{"compound": "Mg₂RuH₄", "space_group": "No. 63", "system": "Sr atom occupying a Mg lattice site, 1 in 16", "method": "DFT-PBEsol", "substitution energy E_sub [eV]": 0.3}
{"compound": "ScGaAlN₃", "space_group": "No. 36", "system": "Y atom occupying a Sc lattice site, 1 in 4", "method": "DFT-HSE06", "substitution energy E_sub [eV]": 0.9}
{"compound": "CsLaSTe", "space_group": "No. 160", "system": "Lu atom occupying a La lattice site, 1 in 13", "method": "SOGGA", "substitution energy E_sub [eV]": 0.6}
{"compound": "Cu2CoCrO4", "space_group": "C2/m", "system": "V substituting for Cr, 1 in 4", "method": "r2SCAN+rVV10", "remark": "doubtful", "substitution energy E_sub [eV]": 1.1}
{"compound": "Ti₃RhZn₂", "space_group": "No. 99", "system": "Hg atom occupying a Zn lattice site (next to 1 Rh, 9 Ti and 4 Zn), 1 in 8", "method": "r2SCAN+SOC", "remark": "doubtful: it includes the strain energy of another functional's geometry", "substitution energy E_sub [eV]": 0.2}
{"compound": "Pt₉ZnIn₂", "space_group": "No. 123", "system": "Ga atom occupying an In lattice site, 1 in 4", "method": "MS1", "remark": "doubtful: it includes the strain energy of another functional's geometry", "substitution energy E_sub [eV]": -0.3}
{"compound": "Pd₂BiO₄", "space_group": "No. 2", "system": "Pt atom occupying a Pd lattice site (site 3 of 4), 1 in 8", "method": "DFT-PBEsol", "substitution energy E_sub [eV]": 0.1}
{"compound": "AgCu₄Sn", "space_group": "No. 216", "system": "Cd atom occupying a Sn lattice site, 1 in 4", "method": "SOGGA", "substitution energy E_sub [eV]": 0.5}
{"compound": "Cd₅ZnS₂Te₄", "space_group": "No. 1", "system": "P atom occupying a Te lattice site (site 3 of 4), 1 in 8", "method": "PET-OMat-S (machine-learned potential)", "substitution energy E_sub [eV]": 1.1}
{"compound": "SrIr₂P₂", "space_group": "No. 145", "system": "Fe atom occupying an Ir lattice site (site 1 of 2), 1 in 18", "method": "DFT-HSE06", "remark": "doubtful: it includes the strain energy of another functional's geometry", "substitution energy E_sub [eV]": 1.6}
{"compound": "VCoPtPd", "space_group": "No. 119", "system": "Ir atom occupying a Co lattice site, 1 in 8", "method": "BEEF-vdW", "remark": "doubtful: it includes the strain energy of another functional's geometry", "substitution energy E_sub [eV]": -0.3}
{"compound": "pyrochlore indium digermanate", "system": "Y atom occupying an In lattice site, 1 in 8", "method": "AM05", "remark": "doubtful: it includes the strain energy of another functional's geometry", "substitution energy E_sub [eV]": -5.4}
{"compound": "RbCu₂I₃", "space_group": "No. 62", "system": "Sr atom occupying a Rb lattice site, 1 in 8", "method": "vdW-DF2", "remark": "doubtful: it includes the strain energy of another functional's geometry", "substitution energy E_sub [eV]": 0.8}
{"compound": "chalcopyrite cadmium germanium diarsenide", "system": "Al atom occupying a Ge lattice site, 1 in 10", "method": "DFT-HSE06", "substitution energy E_sub [eV]": -0.3}
{"compound": "chromium metal (Cr)", "space_group": "No. 223", "system": "substitutional Nb dopant (14-fold site), 1 in 32", "method": "DFT-r2SCAN", "substitution energy E_sub [eV]": 0.8}
{"compound": "BaRh2Zn2", "space_group": "I4/mmm", "system": "Sr substituting for Ba, 1 in 5", "method": "DFT-HSE06", "substitution energy E_sub [eV]": -0.1}
{"compound": "Nb₂CoSi₂", "space_group": "No. 12", "system": "Pt atom occupying a Co lattice site, 1 in 6", "method": "r2SCAN+rVV10", "substitution energy E_sub [eV]": -0.1}
{"compound": "Ta₂WMoS₈", "space_group": "No. 187", "system": "Sb atom occupying a W lattice site, 1 in 4", "method": "PET-OMAD-S (machine-learned potential)", "remark": "doubtful: it includes the strain energy of another functional's geometry", "substitution energy E_sub [eV]": 5.2}
{"compound": "Ag₄Al₃", "space_group": "No. 107", "system": "Pb atom occupying an Al lattice site (site 1 of 3), 1 in 15", "method": "r2SCAN+SOC", "remark": "doubtful", "substitution energy E_sub [eV]": 1.1}
{"compound": "Rb₃MgH₅", "space_group": "No. 140", "system": "Zn atom occupying a Mg lattice site, 1 in 4", "method": "DFT-r2SCAN", "substitution energy E_sub [eV]": -0.1}
{"compound": "Ti3Zn3N", "space_group": "Fd-3m", "system": "V substituting for Ti, 1 in 12", "method": "PET-OMat-S (machine-learned potential)", "substitution energy E_sub [eV]": 0.7}
{"compound": "SrCaPd₄Sn₂", "space_group": "No. 187", "system": "Ga atom occupying a Sn lattice site, 1 in 8", "method": "SevenNet-l3i5 (machine-learned potential)", "substitution energy E_sub [eV]": 0.1}
{"compound": "indium(III) nitride (InN)", "system": "W atom occupying an In lattice site, 1 in 18", "method": "DFT-HSE06", "remark": "doubtful: it includes the strain energy of another functional's geometry", "substitution energy E_sub [eV]": 1.6}
{"compound": "Na₂ThF₆", "space_group": "No. 150", "system": "S atom occupying a F lattice site (3-fold site), 1 in 18", "method": "DFT-PBEsol", "substitution energy E_sub [eV]": 5.7}